Simulation summary

zircon-type hafnium silicate, Pd at an interstitial site (Pdᵢ)
functional: DFT-r2SCAN
remark: the spin is unsure; a lower state may be missing
local magnetic moment on the Pd atom in charge state +3, within its PAW sphere: 0.57 μB
local magnetic moment on the Pd atom in charge state +1, within its PAW sphere: 0.69 μB

cubic Sc2O3 in Ia-3, Pd on Sc's site, on the 8a site with 6 O neighbours at a mean 2.12 Å
functional: DFT-r2SCAN
remark: the spin is unsure
local magnetic moment on the Pd atom in charge state -1, within its PAW sphere: 1.35 μB
local magnetic moment on the Pd atom in charge state -2, within its PAW sphere: 0.79 μB